First-principles data

rev-vdW-DF2//r2SCAN+rVV10 predicts that the etch step (*Si)2(*SiH)Si• + CF4(g) → (*Si)2(*SiH)SiF + CF3(g) (the dangling bond taking F from CF4) on Si(100)-2×1 with the dangling bond of every dimer atom saturated by one H (periodic slab with a lateral area of 1.18 nm²) (remark: r2SCAN+rVV10 missed its lab check on barriers; semilocal DFT tends to lower or remove radicals' barriers) has an E_act (adsorbed reactants → TS) of 1.07 eV, an E_TS (relative to separated reactants) of 0.91 eV, an E_a,rev (from adsorbed products) of 1.29 eV and an overall activation barrier including desorption (largest uphill energy difference from any state to a later one) of 1.07 eV.